crystal; space group; system; theory; remark; result
CrCoB; Fmmm; -; HSE06; -; calculated energy band gap 0.00 eV
Ge5Si7C4; P1; neutral Ge vacancy (site 4 of 5), 32-atom cell, from the pure elements; HSE06; doubtful: it includes the strain energy of another functional's geometry; formation enthalpy 0.50 eV
AgAuIn3Ni; I4/mmm; -; r2SCAN; -; electronic density of states near the Fermi level (within about 0.4 eV) 0.410 states/eV per atom
TiWO4; Pmc21; -; r2SCAN+rVV10; doubtful: it includes the strain energy of another functional's geometry; formation energy -2.42 eV per atom
Bi3SbS2Se2Te2; Pm; -; PET-OMat-S+D3(BJ) (machine-learned potential); -; formation energy -0.34 eV per atom
AlSc4YN6; C2/m; neutral Sc vacancy (site 2 of 2), 36-atom supercell; PBEsol; doubtful; "total spin moment per cell 0.427 μ_B; maximum spin magnetic moment on a single atom 0.105 μ_B"
Cu6PtRh; P4/mmm; substitutional Ni impurity at the Rh site, site fraction 1/4; PBEsol; -; electronic density of states near the Fermi level (within about 0.4 eV) 0.690 states/eV per atom
In2Sc3YN6; C2; substitutional C impurity at the N site (site 1 of 3), site fraction 1/18; SevenNet-l3i5 (machine-learned potential); -; substitutional energy 2.32 eV
AlIn7P7As; Pm; neutral P vacancy (site 3 of 7), 32-atom supercell; LDA; doubtful; "total spin moment per cell 0.001 μ_B; maximum spin magnetic moment on a single atom 0.000 μ_B"
Sn2ZrS3Se3; P3m1; substitutional Cl impurity at the S site (site 3 of 3), site fraction 1/12; r2SCAN; doubtful: it includes the strain energy of another functional's geometry; substitutional energy -0.29 eV
Ag3Co5; P1; substitutional Mg impurity at the Ag site (next to 6 Ag and 6 Co), site fraction 1/12; HSE06; doubtful: it includes the strain energy of another functional's geometry; substitutional energy -0.69 eV
InLiI4O12; -; substitutional Ge impurity at the I site (site 2 of 2) in a sheet, site fraction 1/8; PBEsol; -; "total spin moment per cell 1 μ_B; maximum spin magnetic moment on a single atom 0.308 μ_B"
Pt4PdZn5; P4/mmm; (110) surface, 8.0 Å film; r2SCAN+SOC; doubtful; electronic density of states near the Fermi level (within about 0.2 eV) 0.421 states/eV per atom
NbTe5; Cmcm; neutral Te antisite on the Nb site, 36-atom supercell; r2SCAN+D3(BJ); -; electronic density of states near the Fermi level (within about 0.4 eV) 0.388 states/eV per atom
Ni3Co2Fe3; P4mm; -; WC; -; "electronic density of states near the Fermi level (within about 0.4 eV) 1.065 states/eV per atom; spin polarization around the Fermi energy -51.24 %; maximum spin magnetic moment on a single atom 2.564 μ_B"
SnAuCu(110) surface; F-43m; 4.3-Å-thick slab; r2SCAN; -; "mean NN distance 2.603 Å; extent of the slab's atomic coordinates along the surface normal 2.335 Å; shortest nearest-neighbor distance 2.581 Å"